Computed values

Compound & Case & Method & Remark & Result \\
\hline
Ru(0001), with a quarter layer of O in hcp hollows (2×2) & C atom (bonded to 2 H and 2 C; one of 4 alike) of intact adsorbed HexSH, coverage 0.99 per nm² & r2SCAN on r2SCAN+rVV10 geometries & the hole is probably overscreened in this small cell & Bader charge on core-ionised C, counting the hole's positive charge -1.07 e; adsorbate Bader electron gain in the core-hole state (overstates charge transfer) 0.34 \\
amorphous SiO₂ surface at a coverage of 4.1 OH per nm² & C atom (in C12H33HfN4; bonded to 3 H and C; C-C 1.53 Å; one of 3 alike) of reacted Hf(NEtMe)4 (turned into C12H33HfN4 (with H from the slab, on O)), adsorbate coverage of 0.69 per nm² & r2SCAN on r2SCAN+rVV10 geometries & one small patch, and a learned potential made the glass; the surface is metastable, as it has a lower form; other products may be lower & initial-state Bader charge of C (no core hole) -0.01 e; Bader charge on core-ionised C, counting the hole's positive charge -1.10 e; adsorbate Bader electron gain in the core-hole state (overstates charge transfer) 0.06; initial-state C 1s CLS range over like atoms (max − min) 0.06 eV \\
surface-hydroxylated m-HfO₂(-111) (2.3 OH_t and 2.3 OH_br per nm²) & C atom (bonded to H, 2 C and Ru; one of 5 alike) of intact adsorbed (2,4-dimethylpentadienyl)(ethylcyclopentadienyl)ruthenium, adsorbate coverage of 0.76 per nm² & r2SCAN on r2SCAN+rVV10 geometries & - & initial-state Bader charge of C (no core hole) -0.16 e; Bader charge on core-ionised C, counting the hole's positive charge -1.22 e; adsorbate Bader electron gain in the core-hole state (overstates charge transfer) 0.09; initial-state C 1s CLS range over like atoms (max − min) 0.22 eV \\
amorphous Si3N4 with 4.3 NH2 and 4.3 NH per nm² & C atom (in CO2; bonded to 2 O, and to N of the surface) of reacted CO2 (turned into CH2NO2 (with NH2 from the slab, on Si)), coverage 0.86 per nm² & r2SCAN on r2SCAN+rVV10 geometries & one small patch, and a learned potential made the glass; the surface is metastable, as it has a lower form; other products may be lower; less sure, as electrons probably drifted into a level that the hole pulls down & Bader charge on core-ionised C, counting the hole's positive charge 0.80 e; adsorbate Bader electron gain in the core-hole state (overstates charge transfer) 0.98 \\
bare Cu(111) & C atom (bonded to 3 H and C) of intact adsorbed EtCOOH, coverage 1.14 per nm² & r2SCAN on r2SCAN+rVV10 geometries & - & initial-state Bader charge of C (no core hole) 0.05 e \\
Si(100)-(2×1) with one OH and one H coadsorbed on each dimer in a non-alternating arrangement along the row & C atom (in C8H25N4Zr; bonded to 3 H and N; one of 8 alike) of reacted Zr(NMe2)4 (turned into C8H25N4Zr (with H from the slab, on O)), adsorbate coverage of 0.85 per nm² & r2SCAN on r2SCAN+rVV10 geometries & other products may be lower & initial-state Bader charge of C (no core hole) 0.38 e; Bader charge on core-ionised C, counting the hole's positive charge -0.75 e; adsorbate Bader electron gain in the core-hole state (overstates charge transfer) 0.09; initial-state C 1s CLS range over like atoms (max − min) 0.59 eV \\
pristine W(110) & C atom (in C4F3; bonded to F and C, and to 2 W of the surface) of reacted hexafluorobutadiene (split into 3 × F (on W) and C4F3 (on W)), adsorbate coverage of 0.88 per nm² & r2SCAN on r2SCAN+rVV10 geometries & other products may be lower & initial-state Bader charge of C (no core hole) 0.23 e; Bader charge on core-ionised C, counting the hole's positive charge -0.59 e; adsorbate Bader electron gain in the core-hole state (overstates charge transfer) 0.90 \\
4H-silicon carbide & C interstitial complexed with the O interstitial, 4H polytype, charge +2, on the C site with 4 Si at 1.88 to 1.90 Å, atom: C with 2 C at 1.39 to 1.43 Å and 1 Si at 1.75 Å, part of the defect & r2SCAN & - & ground-state partial charge on carbon from Bader analysis -0.81 e \\
fully oxygen-covered TiN(111), with the O adatoms extending the N sublattice and a third of them carrying H & C atom (in C7H18NSi, which has no bond to the surface; bonded to 2 H, N and C; one of 2 alike) of reacted trimethyl(pyrrolidino)silane (turned into C7H18NSi (with H from the slab, with no bond to the surface)), adsorbate coverage of 1.08 per nm² & r2SCAN on r2SCAN+rVV10 geometries & an idealized termination; other products may be lower; the hole is probably overscreened in this small cell; a charge-transfer final state, so the main line may lie higher & Bader charge on core-ionised C, counting the hole's positive charge -0.79 e; adsorbate Bader electron gain in the core-hole state (overstates charge transfer) 0.59 \\
pristine Mo(110) & C atom (in C4H10AlO; bonded to H, O and 2 C) of reacted AlMe2(OiPr) (split into C4H10AlO (on Mo) and CH3 (on Mo)), adsorbate coverage of 0.89 per nm² & r2SCAN on r2SCAN+rVV10 geometries & other products may be lower & initial-state Bader charge of C (no core hole) 0.51 e; Bader charge on core-ionised C, counting the hole's positive charge -0.61 e; adsorbate Bader electron gain in the core-hole state (overstates charge transfer) 0.61 \\
hydroxylated (0001) surface of α-Al₂O₃ with a bridging OH density of 15.3 nm⁻² & C atom (bonded to 3 H and C; one of 4 alike) of intact adsorbed Hf(OEt)4, adsorbate coverage of 0.73 per nm² & r2SCAN on r2SCAN+rVV10 geometries & - & initial-state Bader charge of C (no core hole) -0.02 e; Bader charge on core-ionised C, counting the hole's positive charge -1.11 e; adsorbate Bader electron gain in the core-hole state (overstates charge transfer) 0.07; initial-state C 1s CLS range over like atoms (max − min) 0.21 eV \\
Ge(100)-(2×1), with one SH and one H on each dimer, and every SH on the same side of the row & C atom (in C3H9Si; bonded to 3 H and Si; one of 3 alike) of the adsorbed product of the step S-H* + SiMe3(NMe2) → S-SiMe3* + HNMe2, coverage 0.78 per nm² & r2SCAN on r2SCAN+rVV10 geometries & the product may have lower forms & initial-state Bader charge of C (no core hole) -0.70 e; Bader charge on core-ionised C, counting the hole's positive charge -1.41 e; adsorbate Bader electron gain in the core-hole state (overstates charge transfer) 0.14; initial-state C 1s CLS range over like atoms (max − min) 0.09 eV \\
H:Si₀.₅Ge₀.₅(100)-(2×1) with both atoms of every dimer singly H-terminated & C atom (in C9H24HfN3; bonded to 2 H, N and C; one of 3 alike) of the adsorbed product of the step Si-H* + Hf(NEtMe)4 → Si-Hf(NEtMe)3* + HNEtMe, adsorbate coverage of 0.82 per nm² & r2SCAN on r2SCAN+rVV10 geometries & one random arrangement of the alloy; the product may have lower forms & initial-state Bader charge of C (no core hole) 0.45 e; Bader charge on core-ionised C, counting the hole's positive charge -0.71 e; adsorbate Bader electron gain in the core-hole state (overstates charge transfer) 0.16; initial-state C 1s CLS range over like atoms (max − min) 0.17 eV \\
bare Rh(111) & C atom (bonded to 3 F, and to Rh of the surface) of intact adsorbed CF3, coverage 1.01 per nm² & r2SCAN on r2SCAN+rVV10 geometries & - & initial-state Bader charge of C (no core hole) 1.67 e; Bader charge on core-ionised C, counting the hole's positive charge 0.89 e; adsorbate Bader electron gain in the core-hole state (overstates charge transfer) 0.70 \\
pristine Co(0001) & C atom (in C3H7ClSi; bonded to 2 H and 2 C) of reacted Si(nPr)Cl3 (split into C3H7ClSi (on Co) and 2 × Cl (on Co)), adsorbate coverage of 1.19 per nm² & r2SCAN on r2SCAN+rVV10 geometries & other products may be lower; the hole is probably overscreened in this small cell; a charge-transfer final state, so the main line may lie higher & Bader charge on core-ionised C, counting the hole's positive charge -1.05 e; adsorbate Bader electron gain in the core-hole state (overstates charge transfer) 0.75 \\
bare Pnma-NiSi(010) (shortest cell edge along b) & C atom (bonded to O and W; one of 3 alike) of intact adsorbed W(CO)6, adsorbate coverage of 0.89 per nm² & r2SCAN on r2SCAN+rVV10 geometries & the thin slab distorts; the surface is metastable, as it has a lower form; a bond of the surface opens & initial-state Bader charge of C (no core hole) 0.89 e; Bader charge on core-ionised C, counting the hole's positive charge 0.24 e; adsorbate Bader electron gain in the core-hole state (overstates charge transfer) 0.86; initial-state C 1s CLS range over like atoms (max − min) 0.39 eV \\
gaseous benzotriazole & C atom (bonded to N and 2 C; C-N 1.36 Å, C-C 1.39 to 1.41 Å), molecule in isolation & r2SCAN on r2SCAN+rVV10 geometries & - & initial-state Bader charge of C (no core hole) 0.34 e; Bader charge on core-ionised C, counting the hole's positive charge -0.79 e \\